Calculated properties

Within rev-vdW-DF2, the reaction Ru(acac)(CO)2* → Ru(acac)(CO)* + CO* on Al/Ru-terminated RuAl(110) (acac: acetylacetonate) is found to have a Ru-O bond length in the transition state (breaking bond) of 2.69 Å, an absolute value of the transition-state imaginary frequency, frozen slab of 171 cm⁻¹, a total net Bader charge of the adsorbed species in the TS geometry of -2.14 e and a ΔZPE‡ (forward) of -0.04 eV.